Computed values

Ag2CdS3SeSi [Cm] | DFT-r2SCAN | atomic volume 23 Å³ per atom
Cu2S2Se2SiZn [C2] | DFT-HSE06 | computed energy gap 2.1 eV